DFT results

CsCuCdSeS [C2/m] by vdW-DF2 (remark: doubtful: the cell and its end members may not have kept one structure) => mixing energy relative to CsCuCdSe2 and CsCuCdS2 in the Cmme structure 2.892 meV atom⁻¹